Computed values

formula  case  theory  remark  result
N₂H₄* dissociation to NH₂NH* + H* on F/Ir(111) with 7.8 F atoms/nm²  1.03 nm² of surface per periodic cell  harmonic transition-state theory on RPBE//rev-vdW-DF2  the barrier may be too high, as the path starts above the reactants' lowest state  log10 of the forward rate constant in s⁻¹ at 300 °C -0.1
the reaction (CH3)2NNH2* → CH3N(CH2)NH2* + H* on Rh(111) precovered with 3.0 CH2CHCH2 per nm²  1.01 nm² cell  harmonic transition-state theory on rev-vdW-DF2  this method missed its lab check on clean surfaces' barriers; the barrier may be too high, as the path starts above the reactants' lowest state; the layer rearranges into a higher form than its reference, and a lower one may exist; may be too fast, as any rise to the separated fragments isn't counted  log10 of the forward rate constant in s⁻¹ at 200 °C 5.0; log10 of the forward rate constant in s⁻¹ at 300 °C 6.4; log10 of the forward rate constant in s⁻¹ at 400 °C 7.5
reaction Ru(C2H5)Cp(CO)2* → Ru(C2H5)Cp(CO)* + CO* on Ru(0001) precovered with 5.0 O per nm²  lateral cell area: 1.59 nm²  harmonic transition-state theory on optB88-vdW//rev-vdW-DF2  the same calculation in rev-vdW-DF2 missed its lab check on clean surfaces' barriers; may be too fast, as any rise to the separated fragments isn't counted  log10 of the forward rate constant in s⁻¹ at 200 °C 12.2; log10 of the forward rate constant in s⁻¹ at 300 °C 12.4; log10 of the forward rate constant in s⁻¹ at 400 °C 12.4; log10(sr) at 300 °C, with sr the reactive sticking coefficient without blocking by the layer 0.0